{"compound": "CaMnRuSi2", "space_group": "I-4m2", "system": "(100) surface, 4.0 Å film", "method": "HISS", "remark": "doubtful: it includes the strain energy of another functional's geometry", "surface formation energy [J/m^2]": 1.43}
{"compound": "As2 Ta9 Te16", "space_group": "P1", "system": "pair in the close arrangement", "method": "rVV10", "near-Fermi-level density of states (DOS, window half-width ≈ 0.4 eV) [states/eV per atom]": 0.451}
{"compound": "(110)-oriented Ir1 Mg1 Ru1 Ta1 surface", "space_group": "F-43m", "system": "film thickness 6.6 Å", "method": "HLE16", "remark": "doubtful", "work function [eV]": 4.59}
{"compound": "ordered InGaS1.5Te1.5", "system": "Se atom occupying a S lattice site (site 1 of 3) in a sheet, 1 out of 6", "method": "HSE", "theoretical widest DOS gap near the Fermi level EF [eV]": 0.839, "theoretical E_gap (HOMO-LUMO) [eV]": 0.839}
{"compound": "Ni3AgAl4", "space_group": "P4/mmm", "system": "Co substituting for Ni (site 1 of 2), 1 in 12", "method": "r2SCAN+rVV10", "near-Fermi-level density of states (DOS, window half-width ≈ 0.4 eV) [states/eV per atom]": 0.384}
{"compound": "ordered Cs0.5Rb0.5F2", "space_group": "Cmmm", "method": "GGA-PBEsol", "bulk modulus B [GPa]": 22}
{"compound": "S2 Te1", "space_group": "C2", "system": "nanosheet, 1-layer", "method": "sX-LDA", "E_vac − E_CBM [eV]": 3.99}
{"compound": "Bi1 N1 O5 Sr1", "space_group": "P1", "system": "As atom occupying a Bi lattice site, 1 out of 4", "method": "r2SCAN+D3(BJ)-ATM", "energy of substitution [eV]": 0.46}